Calculated properties

At the TM level, HfGa2Al3 (space group No. 115) shows an E_f of -0.22 eV atom⁻¹.
At the MACE-MPA-0 (machine-learned potential) level, W3S8O (space group No. 65) (under 8 GPa) shows a frequency of the lowest Γ-point optical mode (negative values denote imaginary frequencies) of -361.8 cm⁻¹.
At the HSE06 level, InGa6As5Sb2 (space group No. 44) (+2% biaxial strain parallel to (001), zero out-of-plane strain) shows a calculated minimum direct band gap of 0.292 eV.
According to PBEsol, Y2Rh3Ge (space group No. 166) has an E_f of -0.90 eV atom⁻¹.
According to r2SCAN, In2AlBi3 (space group No. 8) (in the In2AlSb3 lattice) has an electronic density of states near the Fermi level (within about 0.2 eV) of 0.385 states/eV per atom.
According to PBEsol, AlB2-type ZrB2 has an electronic density of states near the Fermi level (within about 0.4 eV) of 0.107 states/eV per atom, a Drude plasma energy ħω_p averaged over directions of 4.471 eV, a Drude plasma frequency for light polarized in the basal plane of 4.529 eV, a Drude ħω_p (c-axis component) of 4.353 eV, a ⟨ρλ⟩ (orientational average) of 22.72 10⁻¹⁶ Ω m² and a bulk resistivity × MFP, basal plane of 22.13 10⁻¹⁶ Ω m².
According to HSE06, CdSnAs2 (space group P-4m2) (remark: doubtful: it includes the strain energy of another functional's geometry) has an E_f of -0.18 eV atom⁻¹. Experimentally, CdSnAs2 (I-42d) has a formation enthalpy of -60.7 kJ/mol.
According to PET-MAD-S 1.6 (machine-learned potential), ScGaF6 (space group Fm-3m) has an E_f of -3.59 eV atom⁻¹.
According to LDA (VWN), V2Mo3 (space group R-3m) has a calculated band gap of 0.00 eV.
At the optB86b-vdW level, CaZnBi (space group No. 139) shows a calculated band gap of 0.00 eV.
According to HSE06+D3(BJ), rhombohedral WS2 (ε_[1-100] = +2.4%, uniaxial) has a calculated minimum direct band gap of 2.175 eV. In the lab, unstrained WS2 (3R, R3m) shows a smallest direct gap of 2.06 eV (77 K, A exciton transition energy, exciton binding not added).
At the HSE06 level, CrCu3Se4 (space group No. 215) shows a mean atomic volume of 23.0 Å^3/atom.
At the LDA level, Ba2La2Ag2SeS5 (space group No. 8) shows a hole effective mass (harmonic mean over directions) of 0.543 mₑ.
At the SevenNet-0 (machine-learned potential) level, Hf4PtCu (space group No. 123) shows a bulk modulus B of 137 GPa.
At the DD-r2SCANH level, Li2TlAsI6 (space group No. 148) (ε_[0001] = +1%, uniaxial) shows a calculated band gap of 3.03 eV.
According to r2SCAN+SOC, Sc4RhIn (space group No. 123) (remark: doubtful) has an electronic density of states near the Fermi level (within about 0.2 eV) of 1.502 states/eV per atom and a maximum local spin moment of 0.006 μB.
According to SOGGA, SrAgGa3 (space group Fmm2) has an electronic density of states near the Fermi level (within about 0.4 eV) of 0.354 states/eV per atom.
According to r2SCAN, Nb4ZnGeC2 (space group No. 187) has a mean atomic volume of 14.5 Å^3/atom.
According to AM05, L12 PtNi3 (space group Pm-3m) (-1% biaxial strain in the (110) plane) has a calculated band gap of 0.00 eV.
At the r2SCAN level, CoPdNi2 (space group R3m) (+1.2% biaxial strain in the (0001) plane) shows a frequency of the lowest Γ-point optical mode (negative values denote imaginary frequencies) of 75.40 cm⁻¹.
At the LDA level, Fe7Al2 (space group P-3m1) shows an electronic density of states near the Fermi level (within about 0.2 eV) of 1.038 states/eV per atom, a spin polarization near the Fermi level of -3.99 % and a maximum local spin moment of 2.175 μB.
According to r2SCAN, α-quartz SiO2 (ε_[0001] = +1.5%, uniaxial) has a calculated band gap of 6.56 eV. Measurements on unstrained SiO2 (quartz, P3121) find a band gap of 9.0 eV (approximate).
At the MACE-MPA-0 (machine-learned potential) level, Li2Mg2InGaO6 (space group C2) shows an E_f of -2.24 eV atom⁻¹.
According to PBEsol, InAl2NAs2 (space group No. 71) has an electronic density of states near the Fermi level (within about 0.2 eV) of 0.274 states/eV per atom, an arithmetic mean of the Voigt and Reuss shear moduli of 50.49 GPa, a Hill Young's modulus EH of 129.0 GPa, a ν_VRH of 0.278, a longitudinal acoustic velocity (polycrystalline average) of 5.300 km/s and a vt (polycrystal) of 2.941 km/s.